DFT results

[r²SCAN+rVV10] HoOBr (space group P4/ncc): mean atomic volume = 21.4 Å^3/atom
[r2SCAN] lanthanum niobium nitride (La4Nb2N7) (space group P4/mmm, tetragonal): mean atomic volume = 15.9 Å^3/atom
[HSE06] RbKNb2O6 (space group Imm2): mean atomic volume = 13.4 Å^3/atom
[r²SCAN+U] nickel(III) fluoride (space group C2/c, monoclinic): mean atomic volume = 10.7 Å^3/atom
[r2SCAN] vanadium molybdenum nitride (VMo2N3) (space group P63/mcm, hexagonal): mean atomic volume = 9.5 Å^3/atom
[r2SCAN] intermetallic RuRh8 (space group I4/mmm, tetragonal): mean atomic volume = 13.7 Å^3/atom
[r2SCAN] intermetallic NpTc2 (space group I41/amd, tetragonal): mean atomic volume = 18.1 Å^3/atom
[r2SCAN] magnesium silicon arsenide (space group C222, orthorhombic): mean atomic volume = 23.3 Å^3/atom